Calculated properties

DFT-PBEsol predicts that a (1 0 0) slab of rutile hafnium oxide (space group P42/mnm) (9.7 Å thick layer) has a VBM depth below vacuum of 7.76 eV.